Na2BaAg2Se3 in P-4m2 by HSE06 -> calculated bandgap energy 1.60 eV
V2SnC MAX phase in P63/mmc by r2SCAN -> r2SCAN resistivity of a square wire of width 8 nm at 300 K 28.3 μΩ·cm
cubic lutetium dihydride by r2SCAN -> r2SCAN plasma frequency 5.27 eV, r2SCAN resistivity of a square wire of width 8 nm at 300 K 23.6 μΩ·cm, phonon-limited resistivity at 77 K from the Ziman formula (r2SCAN) 2.33 μΩ·cm, phonon-limited temperature coefficient of resistivity α (r2SCAN, 300 K) 0.40 % per K, Drude momentum relaxation time at T = 300 K calculated with r²SCAN 12.9 fs, ratio of the largest to the smallest principal resistivity calculated with r2SCAN 1
monoclinic lithium zirconium chloride by r2SCAN+rVV10 -> εs 7.7